amorphous InGaZnO4, O atom (bonded to 2 Ga and 1 Zn; 3.92 Å from the defect) at interstitial H (charge +1; as a hydroxyl; nearest metals Ga at 2.3 Å, Zn at 2.5 Å, Zn at 2.5 Å, In at 2.6 Å and Zn at 2.7 Å) by r2SCAN meta-GGA (remark: not checked against measurements; a learned potential made the glass; without the cell's charged background, about 0.2 eV higher per unit of positive charge; with the core hole its sign may differ) -> O 1s binding energy shift in the initial-state approximation, relative to the O mean in the pristine film 0.11 eV, initial-state oxygen 1s core-electron binding energy minus that of the same atom without the defect 0.16 eV